First-principles data

Bi2O2Te (space group I4/mmm, #139), substitutional manganese on the bismuth site, 1 out of 10; DFT-PBEsol; electronic density of states near the Fermi level (within about 0.4 eV) 0.071 states/eV per atom; degree of spin polarisation around EF -3.19 %; net spin magnetisation per cell 4.002 Bohr magnetons; largest local magnetic moment (spin contribution) 3.148 Bohr magnetons
Hf5N5Ti (space group C2/m, #12), neutral nitrogen monovacancy (site 1 of 3), 33-site supercell; DFT-HSE06; electronic density of states near the Fermi level (within about 0.4 eV) 0.343 states/eV per atom
Au4In2SbSn (space group I4/mmm, #139), substitutional gallium on the tin site, 1 out of 4; DFT-PBEsol (remark: doubtful); electronic density of states near the Fermi level (within about 0.4 eV) 0.376 states/eV per atom
Ge2Hf2Pd (space group P4/mbm, #127), substitutional aluminum on the germanium site, 1 out of 12; DFT-HSE06; electronic density of states near the Fermi level (within about 0.4 eV) 0.285 states/eV per atom
PuGa2 (space group Fd-3m); DFT-r2SCAN; electronic density of states near the Fermi level (within about 0.4 eV) 1.158 states/eV per atom; degree of spin polarisation around EF 67.22 %; largest local magnetic moment (spin contribution) 5.246 Bohr magnetons
C7Hf4Nb2Ti (space group Imm2, #44); DFT-r2SCAN; electronic density of states near the Fermi level (within about 0.4 eV) 0.232 states/eV per atom
Se10Sn3Ta2 (space group P-3m1, #164), neutral interstitial lithium atom, 45-site supercell; HSE06+D3(BJ); electronic density of states near the Fermi level (within about 0.4 eV) 0.298 states/eV per atom
MoNb6Ru (space group Pm-3, #200), substitutional tantalum on the niobium site, 1 out of 24; AM05; electronic density of states near the Fermi level (within about 0.4 eV) 0.997 states/eV per atom
AlIrW6 (space group Pm-3, #200), substitutional mercury on the aluminum site, 1 out of 4; DFT-PBEsol; electronic density of states near the Fermi level (within about 0.4 eV) 0.762 states/eV per atom
Hf4Zr3C2N5 (space group P1), neutral Zr vacancy (site 1 of 3), 42-atom cell; DFT-HSE06; electronic density of states near the Fermi level (within about 0.4 eV) 0.203 states/eV per atom
AgBi4La2Rh (space group P-4m2, #115); DFT-PBEsol; electronic density of states near the Fermi level (within about 0.4 eV) 0.641 states/eV per atom
WC-type BRu, substitutional nitrogen on the boron site, x_N = 12.5%; DFT-r2SCAN; electronic density of states near the Fermi level (within about 0.4 eV) 0.308 states/eV per atom
RuSn2 (space group I4/mcm, #140), substitutional calcium on the tin site, 1 out of 16; WC; electronic density of states near the Fermi level (within about 0.4 eV) 0.662 states/eV per atom
Bi2NiO6 (space group P42/mnm, #136); GAM; electronic density of states near the Fermi level (within about 0.4 eV) 0.343 states/eV per atom; degree of spin polarisation around EF -58.99 %; largest local magnetic moment (spin contribution) 1.551 Bohr magnetons
Au5Cu (space group P2/m, #10); DFT-PBEsol; electronic density of states near the Fermi level (within about 0.4 eV) 0.299 states/eV per atom
Mo3Ir (space group Pm-3n); HISS; electronic density of states near the Fermi level (within about 0.4 eV) 0.788 states/eV per atom